Q: What does PBE+D3(BJ) give for a 2D slab of monoclinic VSnSe4 (space group #10) (1-layer slab)?
A: The cleaving energy is 0.47 J m⁻².

Q: What does LDA give for the neutral Co vacancy in L21 MnCo2Si (32-site supercell)?
A: The mean radial shift ⟨Δr⟩ of the defect's first neighbours (negative if inward) is -0.093 Å and the max. displacement of host atoms is 0.143 Å.

Q: What does GGA-PBEsol give for a neutral Si antisite on the Ti site (site 3 of 3) in monoclinic NbTi3Si3Ge (space group #6) (32-site supercell)?
A: The mean radial shift ⟨Δr⟩ of the defect's first neighbours (negative if inward) is 0.013 Å and the max. displacement of host atoms is 0.259 Å.

Q: What does PBE+D3(BJ) give for a neutral V-on-Mo antisite (site 2 of 2) in WMo2VS8 (space group Pmm2) (24-atom cell) (remark: doubtful)?
A: The mean density of states in a window of roughly ±0.4 eV centred on EF is 0.362 states/eV per atom.